Task: estimate the r2SCAN result for Ba2LiNaF6 (Cmc2_1, No. 36).
Answer: magnetic moment per atom 0.00 μ_B/atom

Task: estimate the r2SCAN+rVV10 result for HfPrAs (P4/nmm, No. 129) (remark: 4f moments left out; the magnetic order is undecided).
Answer: magnetic moment per atom 0.13 μ_B/atom

Q: What does r2SCAN give for NbB (I4_1/amd, No. 141)?
A: The magnetic moment per atom is 0.00 μ_B/atom.

Q: What does r2SCAN give for LiMg2Cu3 (Cmmm)?
A: The magnetic moment per atom is 0.00 μ_B/atom.

Task: estimate the r2SCAN result for V2O5 (Fdd2, No. 43).
Answer: magnetic moment per atom 0.00 μ_B/atom

Q: What does r2SCAN give for CdTmCsTe3 (Cmcm, No. 63) (remark: 4f moments left out)?
A: The magnetic moment per atom is 0.00 μ_B/atom.

Task: estimate the PBE result for Na2SeO3 (P6_3, No. 173).
Answer: magnetic moment per atom 0.00 μ_B/atom

Q: What does r2SCAN give for CoMgSr2O6 (Fm-3m, No. 225)?
A: The magnetic moment per atom is 0.30 μ_B/atom.